r²SCAN+rVV10 gives a freestanding (010)-oriented ZrO₂ thin film 6 cation layers thick, cut from the ferroelectric orthorhombic Pca2_1 phase (polar axis c, with 2 × (O replaced by NH) on each face per 27 Å² cell) (remark: not checked against measurements) a mean d(M–NH₂) for surface NH₂ bonded to 2 cations of 2.29 angstrom, an average Bader charge of surface NH₂ bonded to 2 cations of -0.62 e, a mean bond distance from surface O to its 2 nearest-neighbor cations of 2.01 angstrom, a mean net Bader charge of surface O coordinated to 2 metal atoms of -1.28 e, a mean bond distance from surface O to its 4 nearest-neighbor cations of 2.22 angstrom and a mean net Bader charge of surface O coordinated to 4 metal atoms of -1.38 e.